| Compound | System | Method | Remark | Gallium-71 quadrupolar coupling C_Q [MHz] |
|---|---|---|---|---|
| low-density non-crystalline InGaZnO<sub>4</sub> (mass density 5.24 g/cm³) | Ga atom (bonded to 5 O; to 4 O without the defect; 3.78 Å from the defect) at an O vacancy (charge 0; the missing O was bonded to 2 In and 1 Zn; nearest metals In at 1.6 Å, In at 1.7 Å, Zn at 2.2 Å, Ga at 3.2 Å and Zn at 3.3 Å) | LAK on r2SCAN geometries | such values missed their lab check; a learned potential made the glass | 18.4 |